Computed values

At the r2SCAN meta-GGA level, Zn2Rh2CaB (#123) shows a ρ_ph(300 K) in the ab plane of 23.95 μΩ cm, a c-axis ρ_e-ph at 300 K of 21.52 μΩ cm, a λ_ep of 0.377 and an average distance an electron travels between collisions at 300 K of 7.829 nm.
According to r2SCAN meta-GGA, Zn2Au3Sr (#191) has a ρ_ph(300 K) in the ab plane of 22.37 μΩ cm, a c-axis ρ_e-ph at 300 K of 8.115 μΩ cm, a λ_ep of 0.578 and an average distance an electron travels between collisions at 300 K of 8.338 nm.
According to r2SCAN meta-GGA, Ti2W3NbC3 (#156) (cell parameters taken from NbW3Mo2C3) has a ρ_ph(300 K) in the ab plane of 31.07 μΩ cm, a c-axis ρ_e-ph at 300 K of 31.53 μΩ cm, a λ_ep of 0.353 and an average distance an electron travels between collisions at 300 K of 6.998 nm.
According to DFT (PBEsol), NbNiGe (P63mc) (on the lattice of ZrNiGe) has a ρ_ph(300 K) in the ab plane of 319.4 μΩ cm, a c-axis ρ_e-ph at 300 K of 52.92 μΩ cm, a λ_ep of 0.454 and an average distance an electron travels between collisions at 300 K of 2.135 nm.